Computed values

1. ZrSiS [P4/nmm]: r²SCAN+rVV10 cohesive energy 6.02 eV per atom
2. full-Heusler GaHfPd2: r2SCAN cohesive energy 5.09 eV per atom
3. orthorhombic CaGeO3 perovskite: r2SCAN cohesive energy 5.34 eV per atom
4. anatase TiO2 [I41/amd]: r2SCAN cohesive energy 6.78 eV per atom; vs experiment: cohesive energy = 6.5625 eV per atom (anatase, 0 K)
5. orthorhombic NaBF4: r²SCAN+rVV10 cohesive energy 5.04 eV per atom
6. B2 RhSc: r²SCAN+rVV10 cohesive energy 6.08 eV per atom
7. A15 SnNb3: r2SCAN cohesive energy 5.87 eV per atom
8. Ce2O3 [P-3m1]: r2SCAN cohesive energy 6.93 eV per atom
9. AlBr3 [P21/c]: r2SCAN cohesive energy 3.15 eV per atom; vs experiment: cohesive energy = 2.95 eV per atom (heats of formation)
10. MgSrF4 [P21]: r2SCAN cohesive energy 5.18 eV per atom
11. monoclinic Mo3Al2O12: r2SCAN cohesive energy 5.88 eV per atom
12. spinel Fe2MnO4 [Fd-3m]: r²SCAN+rVV10 cohesive energy 5.36 eV per atom
13. triclinic WCuO4: r²SCAN+rVV10 cohesive energy 5.82 eV per atom
14. CaI2 [P-3m1]: r²SCAN+rVV10 cohesive energy 3.56 eV per atom; vs experiment: cohesive energy = 3.18 eV per atom (heats of formation)
15. Ta5Ge3 [I4/mcm]: r2SCAN cohesive energy 6.85 eV per atom
16. catangasite (TaGa3Ca3Si2O14): r2SCAN cohesive energy 6.03 eV per atom
17. SnBa2CsS4Cl [P21/c]: r²SCAN+rVV10 cohesive energy 4.35 eV per atom
18. Ag5SbS4 [Cmc21]: r2SCAN cohesive energy 3.05 eV per atom
19. C15 Zn2Zr: r2SCAN cohesive energy 3.25 eV per atom
20. spinel Cr2ZnO4: r2SCAN cohesive energy 5.09 eV per atom
21. SnCdTl2Se4 [I-42m]: r2SCAN cohesive energy 2.90 eV per atom
22. Na6Si3OS8 [P21/c]: r2SCAN cohesive energy 3.98 eV per atom
23. InBr [Cmcm]: r²SCAN+rVV10 cohesive energy 2.81 eV per atom
24. Cr2SiO4 [Fddd]: r2SCAN cohesive energy 5.61 eV per atom